Calculated properties

crystal; system; theory; remark; mean hop length along the easiest spanning path [Å]
an extra H atom in amorphous Ru80P20; mean over cells; r2SCAN on a learned potential's geometries; a learned potential made the glass; 1.5
an extra B atom in amorphous TiSi; mean over cells; r2SCAN on a learned potential's geometries; "the chain of hops may not join up in DFT; a learned potential made the glass"; 1.4